We ran PET-MAD-S 1.6 (machine-learned potential) on Cd₃HgS₂SeTe [Cm] and found that its polycrystalline shear wave velocity is 1.553 km s⁻¹ and its elastic Debye temperature θD is 170.3 K.
When CaCd₃F₈ [Pm3̄m] is calculated with r²SCAN, the polycrystalline shear wave velocity is 2.587 km s⁻¹ and the elastic Debye temperature θD is 365.9 K.
We ran HSE on PtTa₄ [C2/m] and found that its polycrystalline shear wave velocity is 2.143 km s⁻¹ and its elastic Debye temperature θD is 277.1 K.
When Lu3NbO7 [Cmcm] is calculated with HSE, the polycrystalline shear wave velocity is 2.961 km s⁻¹ and the elastic Debye temperature θD is 423.0 K.
When Ba5SrO2Se4 [C2/m] is calculated with GGA-PBEsol, the polycrystalline shear wave velocity is 1.853 km s⁻¹ and the elastic Debye temperature θD is 198.8 K.
When MgRuIn [Pmmm] is calculated with HSE, the polycrystalline shear wave velocity is 2.760 km s⁻¹ and the elastic Debye temperature θD is 336.4 K.
When CdHg₃S₂SeTe [Cm] is calculated with Stillinger-Weber (force field), the polycrystalline shear wave velocity is 1.738 km s⁻¹ and the elastic Debye temperature θD is 191.4 K.
When Al₂CdIn₂O₈Zn [Cm] is calculated with GGA-PBEsol, the polycrystalline shear wave velocity is 2.610 km s⁻¹ and the elastic Debye temperature θD is 387.0 K.
We ran PET-OMAD-S (machine-learned potential) on Ta8ZrNb3 [C2/m] and found that its polycrystalline shear wave velocity is 1.250 km s⁻¹ and its elastic Debye temperature θD is 161.8 K.
When CdHgMgSe₃ [Cm] is calculated with GGA-PBEsol, the polycrystalline shear wave velocity is 1.603 km s⁻¹ and the elastic Debye temperature θD is 177.7 K.
When ordered SrBr₀.₅Cl₁.₅ [P4̄m2] is calculated with r²SCAN, the polycrystalline shear wave velocity is 1.948 km s⁻¹ and the elastic Debye temperature θD is 209.9 K.
When Al₃Nb₂TaTi₃W₃ [Imm2] is calculated with SevenNet-0 (machine-learned potential), the polycrystalline shear wave velocity is 1.277 km s⁻¹ and the elastic Debye temperature θD is 170.1 K.
We ran GGA-PBEsol on BePb₃S₄ [C2/m] and found that its polycrystalline shear wave velocity is 1.650 km s⁻¹ and its elastic Debye temperature θD is 187.3 K.
We ran SevenNet-0 (machine-learned potential) on AlCuSSe [Cm] and found that its polycrystalline shear wave velocity is 2.281 km s⁻¹ and its elastic Debye temperature θD is 278.9 K.
When CrNY₂ [R3̄m] is calculated with HSE, the polycrystalline shear wave velocity is 2.925 km s⁻¹ and the elastic Debye temperature θD is 350.9 K.
When TiHfGaAl [Pmmm] is calculated with HSE, the polycrystalline shear wave velocity is 3.164 km s⁻¹ and the elastic Debye temperature θD is 404.4 K.